rev-vdW-DF2//r2SCAN+rVV10 gives bis(ethylcyclopentadienyl)ruthenium adsorbed on a full inhibitor layer of butylphosphonic acid (bound by BuPO3H2 + OH* → PC4H10O3* + H2O; 3.3 per nm²) on a-HfO2 with an OH site density of 6.7 sites/nm² (supercell area of 1.19 nm²) (remark: not checked against measurements; one patch of a glass that a learned potential made) an energy of molecular adsorption, with negative values meaning bound of -0.71 eV.